Calculations on WPt₉Cu₂ in P4/mmm with r²SCAN+SOC yield an electronic DOS in a window of about ±0.4 eV centered on the Fermi energy of 0.846 states/eV per atom. Calculations on YLuNi2In4 in Amm2 with BLYP yield an atomic volume of 22 Å^3/atom. Calculations on Sn substituting for Cu in Au2CuAlTe4 in I-42m (1 in 4) with SCAN+rVV10 yield an electronic DOS in a window of about ±0.4 eV centered on the Fermi energy of 0.439 states/eV per atom. Calculations on the Y₄PtIn₃ (110) surface in P4/mmm (10.0-Å-thick slab) with HSE (remark: doubtful: it includes the strain energy of another functional's geometry) yield a surface formation energy of 0.9 J m⁻². With GAM, we obtain for CsLaTe₂ in R3̄m a directionally averaged hole effective mass (harmonic mean) of 0.629 mₑ. Calculations on a neutral Nb vacancy (site 1 of 4) in TaNb4CN4 in I4mm (50-atom cell) with GGA-PBEsol (remark: doubtful: the average over energy may be far from the value at the Fermi level itself, and can even change the other way) yield an electronic DOS in a window of about ±0.4 eV centered on the Fermi energy of 0.383 states/eV per atom. Calculations on LaPdZnGa₂ in I4̄m2 with SevenNet-0 (machine-learned potential) yield an atomic volume of 20 Å^3/atom. With HISS, we obtain for S substituting for Se in zinc-blende MgSe in F-43m (1 in 27) a calculated largest energy gap near the Fermi level of 4.144 eV and a calculated gap between the highest occupied and lowest unoccupied levels of 4.144 eV. Experiment gives undoped MgSe (zincblende, F-43m) a band gap of 4.0 eV. Calculations on the Y₂GeAs (001) surface in Cmcm (6.0-Å-thick slab) with GGA-PBEsol yield a surface formation energy of 1.4 J m⁻². Calculations on the (001) surface of Y2FeC2 in C2/m (22.5 Å film) with r²SCAN (remark: doubtful) yield a surface formation energy of 1.9 J m⁻². Calculations on a Mn_W center in hexagonal WO₃ in P6/mmm (16.7% Mn-doped) with r²SCAN (remark: doubtful) yield a total spin magnetic moment of the cell of 1 Bohr magnetons. With r²SCAN+rVV10, we obtain for a Pd_Y center in rocksalt YN (on 1 of 16 sublattice sites) a total spin magnetic moment of the cell of 1 Bohr magnetons and a maximum atom-resolved spin moment of 0.567 Bohr magnetons.